MnC2O6 (space group R-3, rhombohedral), two-dimensional crystal, 2-layer
functional: HSE06 hybrid DFT
calculated band gap: 3.3 eV

Sc2AlN3, (100) film, about 11 Å thick ({211} on the underlying cubic axes), with Y for the outermost Sc
functional: HSE12+SOC
calculated band gap: 0.0 eV